Calculated properties

Within RPBE//rev-vdW-DF2, the reaction Ni(tmeda)Cl2* → Ni(CH3N(CH2)CH2CH2N(CH3)CH3)Cl2* + H* on Ni/Si-terminated NiSi(111) precovered with 3.9 I per nm² (1.54 nm² cell, tmeda: tetramethylethylenediamine) (remark: the barrier may be too high, as the path starts above the reactants' lowest state; the barrier may be too low, as DFT didn't follow the whole path; any barrier to entering the layer is left out; may be bound too weakly, as this method favours another spin) is found to have an energy of the transition state relative to the gas-phase reactant of 2.49 eV.
F_i defect in amorphous In-Ga-Zn oxide, cation ratio In:Ga:Zn = 2:2:1 (site where it relaxes to a fluoride ion in the -1 charge state, d(F–In) = 2.19, 2.23, 2.46 Å, E_F = E_C, μ_F = ½E(F₂)) was studied in r2SCAN (remark: a learned potential made the glass; not checked against measurements; one site in one model), where its formation energy (charge -1) equals -3.19 eV.